First-principles data

Compound; Symmetry; Functional; Result
PuY₃Cs₃O₈; R-3m; r²SCAN+U; "Cs-site Vzz -20.5 ×10²¹ V/m²; EFG asymmetry parameter η at the Cs site 0.30; magnitude of the Cs quadrupole coupling constant 1.70 MHz; highest Cs NQR frequency 0.361 MHz; Y-site Vzz 11.0 ×10²¹ V/m²; EFG asymmetry parameter η at the Y site 0.00"
CuPt₂Sc; I4/mmm; DFT (r2SCAN); "Sc-site Vzz -2.54 ×10²¹ V/m²; EFG asymmetry parameter η at the Sc site 0.00; magnitude of the Sc quadrupole coupling constant 13.5 MHz; highest Sc NQR frequency 2.90 MHz; Cu-site Vzz -4.77 ×10²¹ V/m²; EFG asymmetry parameter η at the Cu site 0.00"